compound & symmetry & case & method & remark & result \\
\hline
CH$_3$ adsorbed on (110)-oriented, Al/Ni-terminated NiAl after prior adsorption of 7.5 Cl atoms per nm² & - & 0.94 nm² cell & RPBE//rev-vdW-DF2 & the same calculation in rev-vdW-DF2 missed its lab check on clean surfaces & chemisorption or physisorption energy (negative if bound) -1.19 eV; change in E$_{ads}$ with respect to the pristine surface (positive = less strongly bound) -0.07 eV \\
Au/W(110) (single adatom) & - & - & transition-state theory on r2SCAN+rVV10 & this method missed its lab check on barriers & hop frequency per pathway in the easiest direction at 25 °C 3.8e+07 s⁻¹; hop frequency per pathway in the easiest direction at 100 °C 2.9e+08 s⁻¹; hop frequency per pathway in the easiest direction at 250 °C 2.9e+09 s⁻¹; hop frequency per pathway in the easiest direction at 400 °C 1e+10 s⁻¹ \\
cubic AlP & - & As$_{P}$, neutral, 1e20 defects/cm³ & HSE06 (partly with r2SCAN force constants) + T-matrix and Boltzmann transport & the same calculation in r2SCAN missed its lab check & lattice thermal conductivity κ$_L$ at 300 K in the mass-only approximation for defect scattering 65.6 W m-1 K-1; lattice thermal conductivity κ$_L$ at 300 K including only the force-constant perturbation of the defect 103 W m-1 K-1 \\
methylated amorphous SiO$_2$ with 2.8 × 10¹⁴ Si-CH$_3$/cm² and 1.4 × 10¹⁴ OH/cm² (SiOCH model) & - & reaction O-H* + Ru(C6H6)(chd) → O-Ru(C6H6)(chd·H)* (Ru(C6H6)(chd) = (benzene)(1,3-cyclohexadiene)ruthenium), 1.45 nm² cell & HSE06-D3(BJ)//r2SCAN+rVV10 & r2SCAN+rVV10 missed its lab check on barriers; a lower path may exist; one patch of a glass that a learned potential made; the slab may have a lower form & activation energy from the adsorbed state 1.10 eV; transition-state energy relative to the separated reactants 0.20 eV \\
amorphous HfO2 & - & reaction Hf-O + NH3 → Hf-NH2 + H-O of one molecule with one Hf-O bond, at one 2.04 Å bond picked as typical, with the attacked Hf bonded to 6 O, and the leaving O to 3 Hf at angles of 103° and 140° to the bond, in the product & r2SCAN+rVV10 & a learned potential made the glass; other bonds change too; the attacked bond doesn't fully break & leaving-group distance d(Hf–O_lg) at the attacked Hf 2.18 Å; Hf(attacked)–N(molecule) distance 2.30 Å; N–H distance (N from the molecule, H the transferred atom) 3.46 Å; O(leaving)–H(transferred) distance 1.00 Å \\
2L SnS$_2$ with antiparallel AbC-AcB stacking order & - & at +4% biaxial strain, sites lettered from the bottom, anions in capitals & rev-vdW-DF2 with spin-orbit coupling & not checked against measurements & computed energy band gap 1.15 eV \\
the reaction Ru(CH2CHCH2)2* + O* → Ru(CH2CHCH2)(CH2CCH2)* + OH* on Ru(0001) & - & - & harmonic transition-state theory on RPBE//rev-vdW-DF2 & the barrier may be far too high, as the path may not begin at the reactant's lowest pose & base-10 logarithm of the per-site forward rate constant in s⁻¹ at 200 °C and unit coverages -2.6; base-10 logarithm of the per-site forward rate constant in s⁻¹ at 300 °C and unit coverages 0.3; base-10 logarithm of the per-site forward rate constant in s⁻¹ at 400 °C and unit coverages 2.3; log10 of the reverse rate constant in s⁻¹ at 300 °C, per site at unit coverages 2.8 \\
VSi$_2$(11-20) surface V vacancy (C40, Si/V-terminated) & - & ideal cut, lowest-energy termination & RPBE & the same calculation in r2SCAN missed its lab check on pure metals' adatoms; a lower path may exist; a lower form of the defect may exist; uses lower magnetic states in which it wasn't relaxed; this ideal face wouldn't be stable in equilibrium & E$_m$ (∥ [001]) 3.58 eV; diffusion activation energy Q = E$_f$ + E$_m$ along [001], stoichiometric crystal at 300 °C 3.83 eV \\
pristine Al(111) & - & surface Al atom (bonded to 6 Al, and to Cl of the adsorbate; 0.4 Å above the adsorbate-free surface's top heavy atom) beside reacted HCl (split into Cl (on Al) and H (on Al)), coverage 0.91 per nm² & r2SCAN+rVV10 & other products may be lower & shortest Al–Al bond length 2.85 Å; maximum bond distance r$_{max}$(Al–Al) 2.86 Å; Al–Cl(ads) bond length 2.18 Å \\
SiHOC(CF$_3$)(CHC(CF$_3$)(O))_ad → hfac_ad + SiH_ad at the copper (111) surface & - & hfac: hexafluoroacetylacetonate & RPBE//rev-vdW-DF2 & not checked against measurements & energy change of the surface reaction, each species adsorbed on its own -0.23 eV \\
4H-SiC & P6$_3$mc & Al$_{Si}$, on the 2b site with 4 C neighbours at a mean 1.89 Å, with the pure elements as reservoirs & HSE06 hybrid DFT & not checked against measurements & midgap formation energy 0.79 eV; preferred defect charge q with the electron chemical potential at mid-gap -1 e; formation energy E$_f$ of the defect with charge 0 for a Fermi level at the top of the valence band 2.09 eV; formation energy E$_f$ of the defect with charge -1 for a Fermi level at the top of the valence band 2.36 eV \\
adsorbate-free Cu$_2$O(111) & - & reaction Cu* + NbF5(g) → [1 Nb in Cu's place, with 4 F adsorbed]* + CuF(g) at a top Cu atom (originally bonded to 1 O), 1.24 nm² cell & rev-vdW-DF2//r2SCAN+rVV10 & not checked against measurements; another spin state is close in energy; its electronic state is in doubt; the new atom lies far from the old one's site & reaction energy of the conversion 1.35 eV \\
reaction Pt(MeCp)(CH3)* → Pt(CH3)* + (MeCp)* on Si-terminated PtSi(011) (axes b < a < c) & - & - & optB88-vdW//rev-vdW-DF2 & this method puts whole depositions too far uphill & energy change of the surface reaction, each species adsorbed on its own -0.25 eV \\
gaseous Bi(vinyl)2⁻ & - & singlet, anion of: divinylbismuth & ωB97X-D3(BJ) & - & distance from the bismuth centre to a ligand carbon atom 2.224 Å; C-Bi-C bond angle 91 degrees \\
Σ43 (335)[1-10] symmetric tilt grain boundary in rock-salt HfN & - & - & RPBE & not checked against measurements & work of separation into two free surfaces 2.19 J/m2 \\
reaction MoI4(g) + 2 H2O(g) → Mo(s) + O2(g) + 4 HI(g) & - & - & ωB97M-V with measured sublimation enthalpies & this method missed its lab check & ΔH$_{rxn}$(298 K) 4.58 eV \\